{"compound": "pair of neutral As and Cd atoms in vacuum", "system": "lowest-energy electronic solution found, vs. two non-interacting atoms", "method": "scalar-relativistic ωB97M-V", "remark": "not checked against measurements", "interaction energy at a separation of 2.2 Å [eV]": 0.701, "interaction energy at a separation of 2.4 Å [eV]": 0.077, "interaction energy at a separation of 2.6 Å [eV]": -0.171}